First-principles data

[r2SCAN] Ni3Se4 [Fd-3m]: ρ = 6.64 g/cm³, signed distance to the hull of all other phases (positive above) = -28 meV/atom, cohesive energy = 3.81 eV atom⁻¹, D(E_F) = 0.51 per eV per atom [measured: density = 6.62 g/cm³ (trüstedite, calculated from X-ray cell)]
[r²SCANh] trigonal Mg2ZnN2 [P-3m1]: calculated direct gap E_g^dir = 2.02 eV, ρ = 4.23 g/cm³
[r²SCAN+rVV10] orthorhombic TlCu2Br3 [Cmcm]: atomic volume = 26 Å³ per atom
[PBE] cubic MnSc2O4 [Fd-3m]: max. atomic moment = 3.97 μ_B, μ_0M = 0.00 T, lowest energy among non-FM spin configurations, referenced to FM = -14 meV per magnetic atom